Simulation summary

Task: estimate the DFT (r2SCAN) result for MgRh4Al3 (space group I4/mmm).
Answer: room-temperature resistivity 3 μΩ·cm